PBE0@PBE gives a 2D sheet of ZnGeCl6 a calculated E_gap of 4.67 eV.
PBEsol+SOC predicts that HfSi [Cmmm] has a calculated E_gap of 0.00 eV.
r2SCAN gives TiTaW2Mo4 [P4/mmm, no. 123] a calculated E_gap of 0.00 eV.
PBE+D3(BJ) gives BiSb3Se4Te2 [Pm, no. 6] (+2.4% biaxial strain in the (001) plane, other dimensions held) a calculated E_gap of 0.28 eV.